Calculated properties

gas-phase reaction SiHCl3 + NH3 → SiHCl2(NH2) + HCl by r2SCAN-D4//PBE0-D3(BJ) (remark: not checked against measurements; the barrier from the reactants' complex may be much higher) -> ΔH^‡ at 298 K for one step, referenced to isolated reactants 45.0 kJ mol⁻¹
the gas-phase reaction Mo(EtCp)2H2 + H2 → Mo(EtCp)H3 + EtCpH by ωB97M(2)//PBE0-D3(BJ) (remark: not checked against measurements; the saddle lies below the separated products; the products need a change of spin; oxidative addition wasn't searched) -> ΔH^‡ at 298 K for one step, referenced to isolated reactants 296.9 kJ mol⁻¹
gas-phase reaction Ta(OMe)5 + HF → TaF(OMe)4 + MeOH by ωB97M-V//PBE0-D3(BJ) (remark: not checked against measurements; the reactants first form a complex; a lower saddle may have been missed; the barrier from the reactants' complex may be much higher) -> ΔH^‡ at 298 K for one step, referenced to isolated reactants -35.3 kJ mol⁻¹, one-step free-energy barrier at T = 298 K and p = 1 bar, measured from the isolated reactants 9 kJ mol⁻¹, one-step free-energy barrier at T = 500 K and p = 1 bar, measured from the isolated reactants 41 kJ mol⁻¹, one-step free-energy barrier at T = 700 K and p = 1 bar, measured from the isolated reactants 73 kJ mol⁻¹
gas-phase reaction Zr(OEt)4 + NH3 → Zr(NH2)(OEt)3 + EtOH by ωB97M-V//PBE0-D3(BJ) (remark: not checked against measurements; the saddle lies below the separated products; the barrier from the reactants' complex may be much higher) -> ΔH^‡ at 298 K for one step, referenced to isolated reactants 35.7 kJ mol⁻¹, one-step free-energy barrier at T = 298 K and p = 1 bar, measured from the isolated reactants 83 kJ mol⁻¹, one-step free-energy barrier at T = 500 K and p = 1 bar, measured from the isolated reactants 115 kJ mol⁻¹, one-step free-energy barrier at T = 700 K and p = 1 bar, measured from the isolated reactants 146 kJ mol⁻¹
the gas-phase reaction In(OiPr)3 + H2O → In(OH)(OiPr)2 + iPrOH by PBE0-D3(BJ) (remark: not checked against measurements; the saddle lies below the separated products; the reactants first form a complex; the barrier from the reactants' complex may be much higher) -> ΔH^‡ at 298 K for one step, referenced to isolated reactants -54.0 kJ mol⁻¹, single-step activation entropy from isolated reactants at T = 298 K, p = 1 bar -148 J/(mol K)
gas-phase reaction Se(NEt2)2 → Se(NHEt)(NEt2) + C2H4 by r2SCAN-D4//PBE0-D3(BJ) (remark: not checked against measurements) -> Δ‡H at 298 K (one step) 240.1 kJ mol⁻¹
the gas-phase reaction Mo(OtBu)4 → Mo(OH)(OtBu)3 + Me2C=CH2 by PBE0-D3(BJ)//ωB97M-V (remark: not checked against measurements; the functionals disagree widely; a ground state's spin is unsure; the products need a change of spin) -> Δ‡H at 298 K (one step) 209.6 kJ mol⁻¹
the gas-phase reaction Ti(NMe2)3(NEt2) → TiH(NMe2)3 + EtN=CHMe by ωB97M-V//PBE0-D3(BJ) (remark: not checked against measurements) -> Δ‡H at 298 K (one step) 176.5 kJ mol⁻¹, Gibbs free energy of activation at 298 K and 1 bar (one step) 182 kJ mol⁻¹, Gibbs free energy of activation at 500 K and 1 bar (one step) 184 kJ mol⁻¹, Gibbs free energy of activation at 700 K and 1 bar (one step) 186 kJ mol⁻¹
gas-phase reaction Ir(EtCp)(chd) + H2 → IrH(chd) + EtCpH, chd: 1,3-cyclohexadiene by PBE0-D3(BJ) (remark: not checked against measurements; the saddle lies below the separated products; oxidative addition wasn't searched) -> ΔH^‡ at 298 K for one step, referenced to isolated reactants 148.2 kJ mol⁻¹, single-step activation entropy from isolated reactants at T = 298 K, p = 1 bar -112 J/(mol K)
the gas-phase reaction Cu(OiPr) → CuH + Me2CO by CCSD(T)//PBE0-D3(BJ) (remark: not checked against measurements) -> Δ‡H at 298 K (one step) 89.9 kJ mol⁻¹
the gas-phase silylation Ti(CH3)Cl3 + SiH4 → Ti(SiH3)Cl3 + CH4 by r2SCAN-D4//ωB97X-D3(BJ) (remark: not checked against measurements) -> Δ‡H at 298 K (singlet PES, referenced to separated reactants) 107.0 kJ mol⁻¹
gas-phase reaction Si(CH3)3(OC(CF3)(CHC(CF3)(O))) → Si(CH3)3(OH) + CF3CCC(CF3)O by ωB97M-V//PBE0-D3(BJ) (remark: this method missed its lab check on main-group barriers) -> one-step enthalpy of activation, 298 K 305.9 kJ mol⁻¹